Simulation summary

CsRbLu2Se4 (C2/m), (010) surface, 4.2 Å film
functional: GGA-PBE
surface energy: 0.27 J/m2

(11-20)-oriented L11 CoPt surface, 8.0 Å slab
functional: SevenNet-0 (machine-learned potential)
surface energy: 2.02 J/m2

(110)-oriented CoAgAl<sub>2</sub> surface (P4/mmm), 6.1 Å slab
functional: vdW-DF-C09
remark: doubtful: it includes the strain energy of another functional's geometry
surface energy: 1.88 J/m2

(010)-oriented ordered W<sub>0.75</sub>Mo<sub>0.25</sub>Si<sub>2</sub> surface (Immm), 11.8 Å slab
functional: vdW-DF-cx
remark: doubtful: it includes the strain energy of another functional's geometry
surface energy: 2.88 J/m2

(010)-oriented Ti<sub>2</sub>N<sub>2</sub>O surface (Cmc2<sub>1</sub>), 6.1 Å slab
functional: MACE-MPA-0 (machine-learned potential)
surface energy: 1.23 J/m2

(10-10)-oriented ordered Ta<sub>0.5</sub>Nb<sub>0.5</sub>C surface (R-3m), 4.5 Å slab
functional: r²SCAN
remark: doubtful: it includes the strain energy of another functional's geometry
surface energy: 3.61 J/m2

(100)-oriented BaScO<sub>2</sub>I surface (Cmcm), 12.1 Å slab
functional: revPBE
remark: doubtful: it includes the strain energy of another functional's geometry
surface energy: 0.90 J/m2

(100)-oriented Mn<sub>2</sub>Fe<sub>2</sub>Co surface (C2/m), 5.7 Å slab
functional: GGA-PBEsol
surface energy: 3.33 J/m2

(100)-oriented CaCo<sub>2</sub>As<sub>2</sub> surface (I4/mmm), 4.0 Å slab
functional: GGA-PBE
surface energy: 0.95 J/m2

(0001)-oriented Fe<sub>3</sub>Sn surface (P6<sub>3</sub>/mmc), 6.4 Å slab
functional: WC
remark: doubtful: it includes the strain energy of another functional's geometry
surface energy: 1.81 J/m2

zinc-blende ZnS (F-43m), (110) surface, 7.6 Å film
functional: Stillinger-Weber (force field)
surface energy: 1.19 J/m2

(11-20)-oriented In<sub>2</sub>Ga<sub>2</sub>AlAs<sub>5</sub> surface (R3m), 6.3 Å slab
functional: GGA-PBE
surface energy: 0.53 J/m2